* the gas-phase dissociation InMe(hfac)⁺ → InMe + hfac⁺ (rearranged), hfac: hexafluoroacetylacetonato: ωB97M-V//ωB97X-D3(BJ) (remark: not checked against measurements) dissociation energy at 0 K 6.03 eV
* the gas-phase dissociation SnMe3(NHMe)⁻ → SnMe3⁻ + NHMe: ωB97M-V//ωB97X-D3(BJ) (remark: not checked against measurements; the ion is at best metastable) dissociation energy at 0 K 0.82 eV
* gas-phase dissociation Se(SiMe3)F⁺ → SeF⁺ + SiMe3: ωB97M-V//ωB97X-D3(BJ) (remark: not checked against measurements) dissociation energy at 0 K 4.73 eV
* the gas-phase dissociation WOCl4(NHMe2)⁺ (in loosely held pieces) → WOCl3(NHMe2) + Cl⁺: ωB97M-V//ωB97X-D3(BJ) (remark: not checked against measurements) dissociation energy at 0 K 6.37 eV
* the gas-phase dissociation WOCl4(OMe2)⁻ → WOCl3(OMe2) + Cl⁻: ωB97M-V//ωB97X-D3(BJ) (remark: not checked against measurements) dissociation energy at 0 K 2.38 eV
* gas-phase O-loss channel [ReO2Br]⁺ → [ReOBr]⁺ + O: ωB97M-V//ωB97X-D3(BJ) (remark: not checked against measurements) dissociation energy at 0 K 5.79 eV
* the gas-phase dissociation Pt(acac)⁺ → Pt⁺ + acac, acac: acetylacetonato: ωB97M-V//ωB97X-D3(BJ) (remark: not checked against measurements; far from the other functionals; includes a large, rough spin-orbit shift) dissociation energy at 0 K 4.40 eV
* the gas-phase dissociation IBr⁻ → I + Br⁻: ωB97M-V//ωB97X-D3(BJ) (remark: not checked against measurements) dissociation energy at 0 K 0.95 eV